crystal; space group; case; method; remark; phonon frequency at 50% cumulative lattice thermal conductivity [THz]; mean free path below which phonons carry 50% of the heat [nm]
3C-silicon carbide; No. 216; Cd substituting for Si, charge state -2, free-carrier scattering neglected, defect concentration 1 × 10²⁰ cm⁻³, T = 300 K, RTA; r2SCAN + T-matrix and Boltzmann transport; "this method missed its lab check on dopants that give free carriers; the defect's scattering is probably a little low; may not be converged in the phonon mesh"; 2.6; 690
MgO; Fm-3m; C on Mg's site, charge -2, 2 unpaired electrons, C relaxed off the site, like an interstitial beside a vacancy, no free-carrier scattering, 1e20 defects/cm³, 300 K, relaxation-time approximation; r2SCAN + T-matrix and Boltzmann transport; "this method missed its lab check on dopants that give free carriers; the defect's scattering is probably a little low; leaves out scattering by the defect's spin or reorientation"; 6.1; 20
indium gallium zinc oxide; No. 160; vacancy on the O sublattice, ordered structure, O site coordinated by 1 Zn and 3 In, +2 charge state, electron-phonon scattering neglected, defect concentration 1×10²⁰ cm⁻³, T = 300 K, RTA; PBEsol (partly with r2SCAN force constants) + T-matrix and Boltzmann transport; "the same calculation in r2SCAN missed its lab check on dopants that give free carriers; the defect's scattering is probably a little low; the real, disordered material conducts heat much less well; a lower structure may have been missed; this charge state may not be the stable one"; 1.3; 220
wurtzite gallium(III) nitride; -; Na substituting for Ga, charge state -2, free-carrier scattering neglected, defect concentration 1 × 10²⁰ cm⁻³, T = 300 K, RTA; r2SCAN + T-matrix and Boltzmann transport; "this method missed its lab check on dopants that give free carriers; the defect's scattering is probably a little low"; 2.4; 520
B3 aluminum arsenide; -; Fe substituting for Al, within the relaxation time approximation at 300 K, 1 × 10^20 defects per cm^3, each with charge -1 and 4 unpaired electrons, no scattering by free carriers; HSE06 (partly with r2SCAN force constants) + T-matrix and Boltzmann transport; "the same calculation in r2SCAN missed its lab check on dopants that give free carriers; the defect's scattering is probably a little low; leaves out scattering by the defect's spin or reorientation"; 1.8; 280
cubic diamond (carbon); -; substitutional O atom, charge state -2, free-carrier scattering neglected, defect concentration 1 × 10²⁰ cm⁻³, T = 300 K, RTA; HSE06 (partly with r2SCAN force constants) + T-matrix and Boltzmann transport; "the same calculation in r2SCAN missed its lab check on dopants that give free carriers; from a small supercell, whose images affect the defect strongly"; 5.0; 2600
ZB indium(III) phosphide; -; B at an interstitial site, charge state +1, free-carrier scattering neglected, defect concentration 1 × 10²⁰ cm⁻³, T = 300 K, RTA; PBEsol (partly with r2SCAN force constants) + T-matrix and Boltzmann transport; "the same calculation in r2SCAN missed its lab check on dopants that give free carriers; the defect's scattering is probably a little low"; 0.86; 400
zincblende gallium(III) arsenide; -; H substituting for As, q = -2, H relaxed off-site to a vacancy–interstitial-like geometry, no electron–phonon scattering, defect density 1e20 cm⁻³, T = 300 K, relaxation time approximation; HSE06 (partly with r2SCAN force constants) + T-matrix and Boltzmann transport; "the same calculation in r2SCAN missed its lab check on dopants that give free carriers; the defect's scattering is probably a little low; may not be converged in the phonon mesh; from a small supercell, whose images affect the defect strongly; rough, as an atom is too loosely held to be harmonic"; 2.5; 19
α-aluminium oxide; No. 167; Ni substituting for Al, within the relaxation time approximation at 300 K, 1 × 10^20 defects per cm^3, each with charge -1 and 2 unpaired electrons, no scattering by free carriers; r2SCAN + T-matrix and Boltzmann transport; "this method missed its lab check on dopants that give free carriers; the defect's scattering is probably a little low; leaves out scattering by the defect's spin or reorientation"; 4.4; 58
zinc-blende GeSi; F-43m; Nb on Ge's site, ordered model, charge -1, 2 unpaired electrons, no free-carrier scattering, 1e20 defects/cm³, 300 K, relaxation-time approximation; PBEsol (partly with r2SCAN force constants) + T-matrix and Boltzmann transport; "the same calculation in r2SCAN missed its lab check on dopants that give free carriers; leaves out scattering by the defect's spin or reorientation; from a small supercell, whose images affect the defect strongly; the real, disordered material conducts heat much less well"; 1.3; 850
zincblende boron phosphide; -; C at an interstitial site, net charge +1, 1 unpaired e⁻, 1E20 defects/cc, temperature 300 K, relaxation-time approx., free-carrier scattering omitted; HSE06 (partly with r2SCAN force constants) + T-matrix and Boltzmann transport; "the same calculation in r2SCAN missed its lab check on dopants that give free carriers; leaves out scattering by the defect's spin or reorientation; from a small supercell, whose images affect the defect strongly"; 3.2; 840
2H-aluminum nitride; -; Pt substituting for Al, defect conc. 1E20/cm³, zero charge, 3 unpaired e⁻, temp. 300 K, relaxation-time approx.; HSE06 (partly with r2SCAN force constants) + T-matrix and Boltzmann transport; "the same calculation in r2SCAN missed its lab check; leaves out scattering by the defect's spin or reorientation"; 6.7; 70
β-gallia; -; P substituting for Ga, 1 × 10²⁰ cm⁻³ defects of charge +2 on tetrahedral gallium sites, RTA solution at 300 K, scattering by free electrons and holes ignored; r2SCAN + T-matrix and Boltzmann transport; "this method missed its lab check on dopants that give free carriers; the defect's scattering is probably a little low"; 2.1; 92
wurtzite ZnO; P63mc; Ti on Zn's site, charge +2, no free-carrier scattering, 1e20 defects/cm³, 300 K, relaxation-time approximation; HSE06 (partly with r2SCAN force constants) + T-matrix and Boltzmann transport; "the same calculation in r2SCAN missed its lab check on dopants that give free carriers; the defect's scattering is probably a little low"; 1.8; 190